Computed values

| Crystal | System | Theory | DOS within ~0.4 eV of E_F [states/eV per atom] |
|---|---|---|---|
| (10-10) hcp Pd surface | film thickness 7.1 Å | r2SCAN meta-GGA | 1.671 |